compound; space group; theory; remark; heat of formation [eV atom⁻¹]
RbBrF2; R-3m; r2SCAN-L; -; -1.9
Ti2CuAg3; P-6m2; PBEsol; -; 0.0
Sc2GaCu3O6; C2/m; MS-B86bl; -; -1.9
Ca2C; Fm-3m; MS2; -; 0.4
Zn4SSe2Te; Pmm2; LDA; doubtful: it includes the strain energy of another functional's geometry; -0.6
Y2C electride; R-3m; r2SCAN; -; -0.5
Sc2Ag3; I4/mmm; HSE06; -; -0.3
ScRhPt2; P4/mmm; optB88-vdW; -; -1.0
Zr2MoPd; P4/mmm; rev-vdW-DF2; -; -0.4
Rh4NiRuAl6; I4/mmm; PBEsol; -; -1.0
Li2IrIn; F-43m; HSE06; -; -0.3
Ba4SiP; P4/mmm; GAM; -; -0.1